Calculated properties

| crystal | symmetry | case | theory | remark | formation enthalpy [eV] |
|---|---|---|---|---|---|
| monoclinic CoI<sub>3</sub> | C2/m | neutral vacancy on the I sublattice (site 1 of 2), 32-atom cell, I-rich | r2SCAN+rVV10 | doubtful: the reference from which the result counts may be unsound | 1.65 |
| trigonal Mg<sub>3</sub>MnN<sub>3</sub> | P3 | neutral Mn antisite on the Mg site, 42-atom cell, from the pure elements | DFT (PBEsol) | - | 1.19 |
| monoclinic Al<sub>2</sub>SnWO<sub>8</sub> | Cm | neutral native Al interstitial, 36-atom cell, from the pure elements | DFT (PBEsol) | - | -3.29 |
| tetragonal Ti<sub>3</sub>IrO | I4/mcm | neutral interstitial H, 30-atom cell, from the pure elements | hybrid DFT (HSE06) | doubtful: it includes the strain energy of another functional's geometry | 0.09 |
| tetragonal Mg<sub>7</sub>Sc | I4/mmm | neutral Mg antisite on the Sc site, 72-atom cell, Mg-rich | DFT (PBEsol) | - | 0.32 |
| monoclinic AsNbO<sub>4</sub> | Pc | neutral vacancy on the O sublattice (site 2 of 4), 24-atom cell, from the pure elements | MS-PBEl | doubtful: it includes the strain energy of another functional's geometry | 4.20 |
| rhombohedral Ca<sub>2</sub>AuO<sub>2</sub>Br | R-3m | neutral interstitial H, 24-atom cell, from the pure elements | SCAN | doubtful: it includes the strain energy of another functional's geometry | 1.11 |
| triclinic Ta<sub>3</sub>Nb<sub>2</sub>TiC<sub>6</sub> | P1 | neutral Ti antisite on the Nb site (site 1 of 2), 24-atom cell, from the pure elements | hybrid DFT (HSE06) | doubtful: it includes the strain energy of another functional's geometry | -0.78 |
| trigonal Ba<sub>3</sub>OS<sub>2</sub> | P-3m1 | neutral vacancy on the S sublattice, 24-atom cell, from the pure elements | DFT (PBEsol) | - | 4.39 |
| tetragonal PtAl<sub>4</sub>Si | P4/mmm | neutral vacancy on the Pt sublattice, 24-atom cell, from the pure elements | DFT (PBEsol) | - | 4.56 |
| BSiPN4 | R3 | neutral P vacancy, 49-atom cell, from the pure elements | hybrid DFT (HSE06) | doubtful: it includes the strain energy of another functional's geometry | 8.59 |
| Sr4ZnIn | P4/mmm | neutral B interstitial, 24-atom cell, from the pure elements | DFT (PBEsol) | - | 1.58 |
| CsPS3 | Immm | neutral Cs vacancy, 40-atom cell, from the pure elements | DFT (LDA) | doubtful: it includes the strain energy of another functional's geometry | 4.41 |
| La2Pd2In | P4/mbm | neutral La vacancy, 30-atom cell, from the pure elements | DFT (PBEsol) | - | 3.51 |
| Ti2Pt9Zn | P4/mmm | neutral Ti vacancy, 24-atom cell, from the pure elements | r2SCAN+D3(BJ)-ATM | - | 4.68 |
| trigonal Cs<sub>3</sub>ClBr<sub>2</sub> | P-3m1 | neutral vacancy on the Cs sublattice (next to 3 Br and 3 Cl), 24-atom cell, from the pure elements | hybrid DFT (HSE06) | doubtful: it includes the strain energy of another functional's geometry | 5.58 |
| Sr2Pd4SnSb3 | P-4m2 | neutral Pd vacancy (site 1 of 3), 30-atom cell, from the pure elements | hybrid DFT (HSE06) | doubtful: it includes the strain energy of another functional's geometry | 1.59 |
| In7P2As2Sb3 | I-4m2 | neutral Sb vacancy (site 2 of 2), 28-atom cell, from the pure elements | r2SCAN+SOC | doubtful: it includes the strain energy of another functional's geometry | 2.49 |
| tetragonal ordered Cd<sub>0.5</sub>Zn<sub>0.5</sub>S | P-4m2 | neutral native S interstitial, 32-atom cell, from the pure elements | r2SCAN+D4 | - | 1.63 |
| Sc5Si3 | P63/mcm | neutral Sc vacancy (15-fold site), 32-atom cell, Si-rich | MS2 | doubtful: it includes the strain energy of another functional's geometry | 2.46 |
| orthorhombic In<sub>7</sub>P<sub>3</sub>As<sub>3</sub>Sb | Imm2 | neutral Sb antisite on the P site (site 2 of 3), 28-atom cell, from the pure elements | DFT (LDA) | doubtful: it includes the strain energy of another functional's geometry | 0.16 |
| hexagonal Ti<sub>6</sub>VSb<sub>2</sub> | P-62m | neutral vanadium antisite on the Sb site, 27-atom cell, from the pure elements | DFT (r2SCAN) | - | 2.63 |
| tetragonal La<sub>2</sub>Pt<sub>4</sub>ZnGa<sub>3</sub> | P-4m2 | neutral vacancy on the Pt sublattice (site 2 of 3), 30-atom cell, from the pure elements | hybrid DFT (HSE06) | doubtful: it includes the strain energy of another functional's geometry | 1.66 |
| trigonal Hf<sub>10</sub>Ga<sub>6</sub>C | P-31m | neutral Hf antisite on the Ga site, 34-atom cell, from the pure elements | hybrid DFT (HSE06) | doubtful: it includes the strain energy of another functional's geometry | 3.03 |